First-principles data

At the PBE level, Ba2 Hf3 O9 Pb1 (space group #123) (biaxial ε$_{∥}$ = -1.5%, (110) plane) (remark: doubtful) shows a CBM effective mass of 0.56 m_0.
According to LDA, Cu4 Mg2 S3 Te3 (space group #156) (remark: doubtful: it includes the strain energy of another functional's geometry) has a formation energy from the elements of -0.38 eV per atom.